First-principles data

At the DFT (PBE) level, Al4HfC4 [P-3m1] shows a ΔEf of -0.32 eV/atom. At the PET-MAD-S 1.6+D3(BJ) (machine-learned potential) level, HfZr2S3Se3 [P3m1] shows a ΔEf of -1.73 eV/atom. At the DFT (PBE) level, HgZnTe2 [P3m1] shows a ΔEf of -0.28 eV/atom. According to DFT (PBEsol), Sr3Zr3In2C2 [P-4m2] has a ΔEf of -0.07 eV/atom. At the AM05 level, CoNi2Cu2 [R3m] (remark: doubtful: it includes the strain energy of another functional's geometry) shows a ΔEf of 0.04 eV/atom. At the DFT (PBE) level, Pt2Cu3Al3 [P-6m2] shows a ΔEf of -0.45 eV/atom. According to PBEsol+D3, Cs2CdPbI6 [Fm-3m] has a ΔEf of -1.31 eV/atom. Measurements on CuCl (F-43m) find a formation enthalpy of -137.24 kJ/mol, or -0.7112 eV/atom. At the DFT (PBEsol) level, NaCl-type CuCl shows a ΔEf of -0.27 eV/atom. At the DFT (r2SCAN) level, SnGe3 [P3m1] shows a ΔEf of 0.07 eV/atom. At the rev-vdW-DF2 level, WSSe [P-6m2] (ordered P-6m2 structure with 5% unlike-atom pairs) (remark: doubtful: it includes the strain energy of another functional's geometry) shows a ΔEf of -0.77 eV/atom. At the DFT (PBE) level, ScBiFe2O6 [R3] (remark: doubtful: it includes the strain energy of another functional's geometry) shows a ΔEf of -1.76 eV/atom. According to MACE-MPA-0 (machine-learned potential), PbZnS2 [R3m] has a ΔEf of -0.52 eV/atom. Measurements on Ta2O5 (phase not stated) find a formation enthalpy of -488.8 kcal/mol (298 K, combustion calorimetry). According to revPBE, Ta2O5 [Pbam] (remark: doubtful: it includes the strain energy of another functional's geometry) has a ΔEf of -2.62 eV/atom. According to LAK, Sr2OI2 [Cmmm] (remark: doubtful: it includes the strain energy of another functional's geometry) has a ΔEf of -2.24 eV/atom. In experiments on ZrSiO4 (zircon, I41/amd), the formation enthalpy is -2033.4 kJ/mol, or -3.5125 eV/atom. At the DFT (PBEsol) level, ZrSiO4 [I4_1md] shows a ΔEf of -2.99 eV/atom. According to DFT-LDA, SnZrWSe6 [P3m1] (remark: doubtful: it includes the strain energy of another functional's geometry) has a ΔEf of -0.59 eV/atom. At the DFT-LDA level, InGaS2 [I222] shows a ΔEf of -0.59 eV/atom. At the MACE-MPA-0 (machine-learned potential) level, Pd4Ni3 [R-3m] shows a ΔEf of 0.06 eV/atom. According to DFT (PBE), Sr3Ru2O7 [I4/mmm] has a ΔEf of -1.96 eV/atom. According to PET-OMat-S (machine-learned potential), Li3Ag2 [P4/mmm] has a ΔEf of -0.19 eV/atom. According to DFT (PBE), Cu2Co3Ni3 [P-4m2] (remark: doubtful: it includes the strain energy of another functional's geometry) has a ΔEf of 0.12 eV/atom. According to DFT (r2SCAN), AgSn [Pm-3m] has a ΔEf of 0.21 eV/atom. In the lab, WN (δ, WC-type, P-6m2) shows a formation enthalpy of -24.5 kJ/mol, or -0.127 eV/atom (298 K). At the PBEsol+SOC level, WN [P6_3mc] (initial space group P63mc) (remark: doubtful: it includes the strain energy of another functional's geometry) shows a ΔEf of -0.40 eV/atom. According to rev-vdW-DF2, WSnS4 [P-6m2] has a ΔEf of -0.49 eV/atom. At the PBEsol+D3(BJ) level, In4TeSe2S [P3m1] (remark: doubtful: it includes the strain energy of another functional's geometry) shows a ΔEf of -0.38 eV/atom. According to DFT (PBE), YBiAl2O6 [P-3m1] has a ΔEf of -2.56 eV/atom. According to DFT (r2SCAN), LiVS2 [P-3m1] (remark: not the ground state) has a ΔEf of -1.38 eV/atom. At the rSCAN level, Ca3La3Sn2 [Pmmm] (remark: doubtful: it includes the strain energy of another functional's geometry) shows a ΔEf of -0.46 eV/atom. At the DFT (PBE) level, TaNb4P5 [R-3m] shows a ΔEf of -0.60 eV/atom. When CuBiSe2 (phase not stated) is measured, the formation enthalpy is -105.9 kJ/mol (298 K, EMF). According to PBE+D3, CuBiSe2 [Pmmn] (remark: doubtful: it includes the strain energy of another functional's geometry) has a ΔEf of -0.18 eV/atom. At the DFT (PBE) level, Sn3Ge7 [Cm] shows a ΔEf of 0.05 eV/atom. At the DFT (r2SCAN) level, Pb6SeS2Te3 [P31m] shows a ΔEf of -0.42 eV/atom.